Compound  Symmetry  Case  Method  Remark  Result
InWO4  Cmmm, No. 65  V(W)⁰, 24 atoms per supercell  r2SCAN meta-GGA  -  mean outward shift of the defect site's first shell of neighbours 0.174 Å; largest shift of a host atom 0.222 Å
Sc2GaAl2N5  R3m  Cd substituting for Al (site 2 of 2), 1 in 8  MACE-MPA-0 (machine-learned potential)  -  substitution energy 4.90 eV
Zn3Se2Te  I-4m2, No. 119  (100) slab, 8.2 Å thin film  r2SCAN meta-GGA  -  electron affinity 3.52 eV
InPtMg  I4mm, No. 107  -  BEEF-vdW  -  calculated band gap 0.00 eV
Ga3PdCa3Ge2  P-62m, No. 189  (10-10) slab, 6.0 Å thin film  WC  doubtful: it includes the strain energy of another functional's geometry  surface energy 1.09 J/m2
Ni2Ca3Sr5S12  R32, No. 155  -  HSE06 hybrid DFT  -  energy of mixing from Ca4NiS6 and Sr4NiS6 in the R-3c structure 18.81 meV/atom
Zn2Cl3Br  Pmm2  Se substituting for Cl (site 3 of 3), 1 in 12  r2SCAN+D3(BJ)  -  net spin moment of the cell 1 μB; largest spin moment on one atom 0.551 μB
Ni12W2Re  I4/m, No. 87  -  HISS+SOC  -  calculated band gap 0.00 eV
Tl13Na3K8  R-3m, No. 166  Ba(K) (12-fold site), 1/8 substitution  r2SCAN meta-GGA  -  lattice constant a 11.25 Å; lattice constant c 23.05 Å; mean distance from the doped site to its 12 nearest neighbours 3.767 Å; change in volume per atom 0.740 %
TaNa2CsS4  I-42m, No. 121  -  PET-MAD-S 1.6+D3(BJ) (machine-learned potential)  -  lowest optical phonon at the zone centre (negative if imaginary) 53.50 cm⁻¹
CuPt5  C2/m, No. 12  (110) slab, 10.7 Å thin film  HSEsol  -  calculated band gap 0.00 eV
Pt4ScMgSi2  Amm2, No. 38  Cu(Pt) (site 2 of 2), 1/12 substitution  HSE06 hybrid DFT  -  substitution energy 1.39 eV